| compound | symmetry | case | functional | result |
|---|---|---|---|---|
| Al3PAsSb | C2221 | - | mBEEF | calculated minimum vertical band gap 1.735 eV |
| Zr₂ZnN | R-3m | - | optB88-vdW | DOS near EF (about ±0.2 eV) 0.576 states/eV per atom; mean Fermi speed 3.434 10⁵ m/s |
| Hf₂SnO₆ | P-31m | - | DFT (r2SCAN) | volume per atom 12 Å³ per atom |
| Zn₂CuAs | Fm-3m | - | vdW-DF | DOS near EF (about ±0.2 eV) 0.218 states/eV per atom; mean Fermi speed 8.394 10⁵ m/s |
| LiCuSc₂Se₄ | I-42m | +5.4% shear strain between [100] and [001] | r2SCAN0 | calculated minimum vertical band gap 3.495 eV |
| RbK2H2F | I4/mmm | - | SevenNet-l3i5 (machine-learned potential) | ΔHf -1.0 eV atom⁻¹ |
| MnGa₁₂ | Im-3 | - | hybrid DFT (HSE06) | calculated bandgap 0.0 eV |
| CoCrN₂ | P6₃mc | on the lattice of CoMoN2 | DFT (PBEsol) | DOS near EF (about ±0.2 eV) 0.867 states/eV per atom; spin polarization around the Fermi energy -38.76 %; largest local spin magnetic moment μ_spin 0.885 Bohr magnetons |